First-principles data

We ran HSE06 ΔSCF on r2SCAN geometries on an In atom (with a share of the trapped electrons; neighbours O at 2.13, 2.19 and 2.25 Å; nearest metal In at 2.90 Å; 4.35 Å from the defect) at interstitial H (charge -1; as a hydroxyl; nearest metals In at 2.6 Å, Zn at 2.6 Å, In at 2.7 Å, Ga at 2.8 Å and Ga at 3.0 Å) in amorphous InGaZnO_x (In/Ga/Zn molar ratio 3/2/1) (remark: not checked against measurements; a learned potential made the glass; it may ionize in a larger cell; metals trap two of the electrons, and in HSE06 such forms are almost never as stable as charge +1; without the cell's charged background, about 0.2 eV higher per unit of positive charge) and found that its ΔE_B(In 3d) with respect to the pristine-film In average is -0.49 eV. When an In atom (neighbours O at 1.99, 2.06, 2.09, 2.22 and 2.52 Å; nearest metal Ga at 2.99 Å; 2.46 Å from the defect) at an O vacancy (charge +2; the missing O was bonded to 4 In; nearest metals In at 2.3 Å, In at 2.4 Å, In at 2.5 Å, In at 2.8 Å and In at 3.0 Å) in non-crystalline In-Ga oxide of metal composition In:Ga = 2:1 is calculated with LAK ΔSCF on r2SCAN geometries (remark: not checked against measurements; a learned potential made the glass; without the cell's charged background, about 0.2 eV higher per unit of positive charge), the ΔE_B(In 3d) with respect to the pristine-film In average is 0.53 eV.